{"formula": "Ti6Al2O", "sg": "Fm-3m, cubic", "xc": "HSE", "cell volume per atom [Å³ per atom]": 15}
{"formula": "TiNiPt5", "sg": "P4/mmm, tetragonal", "xc": "HSE12", "cell volume per atom [Å³ per atom]": 16}
{"formula": "LaZrPd2Sb2", "sg": "P-3m1", "xc": "SevenNet-0 (machine-learned potential)", "cell volume per atom [Å³ per atom]": 23}
{"formula": "YPt4In", "sg": "F-43m", "xc": "r²SCAN", "cell volume per atom [Å³ per atom]": 18}